Crystal	Theory	Remark	log10(J_tunnel) at VBR [A/cm²]
20 um 2H-AlGaN2 with 4E15/cm3 doping	Band-to-band tunnelling model with HSE06 gap and PBE momentum matrix elements	-	-18.7
0.6-µm-thick GeSi layer doped at 1 × 10¹⁵ cm⁻³	VASP (mBJ)	an upper limit	-20